Crystal; Space group; System; measured; Theory; Remark; EA [eV]
Bi₂Se₂Te; -; ultrathin sheet; -; DFT-PBE; -; 4.88
(100) Pb₄S₃Te surface; C2/m; 21.3-Å-thick slab; -; DFT-PBE; -; 4.39
PbSnO₂; P4/nmm; ultrathin sheet, 4 layers thick; -; PBE+D3(BJ); -; 2.59
HfZrSe₄; C2/m; ultrathin sheet, 1 layer thick; -; DFT-PBE; -; 5.21
(110) zinc-blende SiGe surface; F-43m; 9.9 Å layer with hydrogen surface passivation; -; WC; -; 3.49
(11-20) GaAl₂As₂Sb surface; P3m1; 6.2-Å-thick slab; -; DFT-PBEsol; -; 4.99
(010) CoP₂ surface; P2₁/c; 11.1-Å-thick slab; -; DFT-PBE; -; 5.03
HfSnO4; Cmmm; (100) surface, 6.7 Å film; -; DFT-PBE; -; 6.13
TlGaSeTe; R3m; ultrathin sheet, 3 layers thick; -; r2SCAN+D3(BJ); doubtful; 3.79
(10-10) PbS surface; P6₃mc; 10.7-Å-thick slab; PbS (Fm-3m): electron affinity = 4.6 eV (300 K); PW91; -; 4.19
InTe; -; ultrathin sheet; -; DFT (LDA); -; 3.93
In₂TeSe; R3m; ultrathin sheet, 2 layers thick; -; PBE+D3; doubtful; 4.73
Al₂SeS; P3m1; ultrathin sheet, 2 layers thick; -; DFT (LDA); -; 4.34
(11-20) Ga₂NP surface; R3m; 7.0-Å-thick slab; -; MS2; -; 4.23
P; -; sheet; -; DFT-r2SCAN; -; 4.24
GeSiO₃; -; ultrathin sheet; -; rVV10; -; 1.77